DFT results

Crystal  Symmetry  Case  Functional  Remark  Average DOS within approximately ±0.2 eV of the Fermi level [states/eV per atom]
ε-Cu3Sn  Pmmn, no. 59  at 3 GPa  WC  doubtful: the k-mesh, or the interpolation on it, may be too coarse  0.282